RPBE//r²SCAN+rVV10 run on α-cristobalite SiO2(101) with 4.9 F per nm², etch step (*O)2SiF2 + CF2(g) → (*O)SiF2-CF2-*O (CF2 inserting into the Si-O back bond; once the site has reacted with 1 HF), 1.63 nm² cell (remark: r2SCAN+rVV10 missed its lab check on barriers) finished: activation barrier relative to the adsorbed reactants = 0.71 eV, E(TS) − E(separated reactants) = 0.79 eV, Ea (reverse) = 0.96 eV, overall activation energy (maximum energy increase from any state to any subsequent state) = 0.79 eV
r²SCAN+rVV10 run on amorphous Si3N4 with 4.3×10¹⁴ cm⁻² NH2 and 4.3×10¹⁴ cm⁻² NH, reaction N-[C4H8O]* + Hf(NEtMe)4 → N-Hf(NEtMe)3* + [C4H8O]NEtMe* (Hf(NEtMe)4 = tetrakis(ethylmethylamido)hafnium) at a full inhibitor layer of butanal (bound by butanal → C4H8O*; 0.9 per nm²), 1.16 nm² cell (remark: not checked against measurements; an unconfirmed saddle; crowded by its periodic images; its edge-sharing tetrahedra may be unusually reactive; one patch of a glass that a learned potential made; the slab has a lower form) finished: activation energy from the adsorbed state = 2.63 eV
HSE06-D3(BJ)//r²SCAN+rVV10 run on amorphous WO3 with 4.1 OH per nm² (a model of tungsten's native oxide), reaction C2H3O2* + H* → AcOH at a full inhibitor layer of acetic acid (bound by AcOH + OH* → C2H3O2* + H2O; 3.4 per nm²), 1.46 nm² cell (remark: r2SCAN+rVV10 missed its lab check on layers' densities and losses; a higher saddle may lie on the way; one patch of a glass that a learned potential made) finished: barrier height = 0.86 eV
HSE06-D3(BJ)//r²SCAN+rVV10 with a CCSD(T) cluster correction run on otherwise hydrogen-covered, 2×1-reconstructed (001) surface of silicon, reaction CH2CH(CH3)2* → H* + CH2C(CH3)2(g) (β-hydride elimination; the group's β H atom goes to the Si atom that bore the alkyl) at the two atoms of one dimer (Si-CH2CH(CH3)2 and Si-H), 2.36 nm² cell (remark: not checked against measurements) finished: activation energy Ea = 3.17 eV, reverse activation energy relative to the adsorbed products = 1.92 eV
HSE06-D3(BJ)//r²SCAN+rVV10 run on hydroxylated monoclinic HfO2(001), with 7.6 bridging OH per nm², reaction O-Hf(NMe2)3* + H2O → O-Hf(NMe2)2(OH)* + HNMe2 (co-reactant's ligand exchange; following O-H* + Hf(NMe2)4 → O-Hf(NMe2)3* + HNMe2; the grafted Hf is bonded to two O and one OH of the surface), 1.06 nm² cell (remark: r2SCAN+rVV10 missed its lab check on barriers) finished: barrier height with respect to an intermediate = 0.25 eV, apparent activation energy (TS relative to the separated reactants) = -0.87 eV, Eb,rev from an intermediate state = 0.43 eV, effective energy barrier including the desorption step (largest climb from any state to any later state) = 1.04 eV
HSE06-D3(BJ)//r²SCAN+rVV10 run on clean Ge(001)-2×1, reaction Si3H8(g) → SiH(SiH3)2* + H* (dissociative adsorption) at neighbouring atoms of two dimers in one row (bare Ge and bare Ge), 2.56 nm² cell (remark: r2SCAN+rVV10 missed its lab check on barriers) finished: activation barrier relative to the adsorbed state = 0.82 eV, apparent activation energy (TS relative to the separated reactants) = -0.25 eV, energy barrier of the reverse step = 1.69 eV, overall activation energy, largest rise from any state to a later one = 0.82 eV
rev-vdW-DF2//r²SCAN+rVV10 run on bare W(110) slab, reaction SiH3(NSi2H6) → SiH2(NSi2H6)* + H*, 1.13 nm² cell (remark: r2SCAN+rVV10 missed its lab check on barriers) finished: activation energy from the adsorbed state = 0.00 eV, apparent barrier (transition state vs. separated reactants) = -5.99 eV
ωB97M-V//r²SCAN+rVV10 run on Si(001)-(2×1):H, reaction GeH2(g) + H* → GeH3* (insertion in a surface bond) at a surface Ge atom next to Si, 2.36 nm² cell (remark: not checked against measurements) finished: activation barrier relative to the adsorbed state = 0.41 eV, apparent activation energy (TS relative to the separated reactants) = -0.47 eV, energy barrier of the reverse step = 1.67 eV